Calculated properties

According to SevenNet-l3i5 (machine-learned potential), tetragonal Sc2ZnSn (space group P4/mmm) (remark: doubtful: it relaxed to a cell whose proportions differ from the given one's by over 8%) has a mean atomic volume of 20.8 A^3/atom.
At the PET-OMat-S (machine-learned potential) level, Co3Ni2Si10 (space group C2/m) shows a mean atomic volume of 12.9 A^3/atom.
According to rigid-ion Morse (force field), monoclinic ordered Ge0.5Si0.5O2 (space group P2_1/c) (-1.2% biaxial strain parallel to (010)) has a mean atomic volume of 8.8 A^3/atom.
At the DFT (PBEsol) level, cubic ZnTaO3 (space group Pm-3m) shows a mean atomic volume of 12.4 A^3/atom.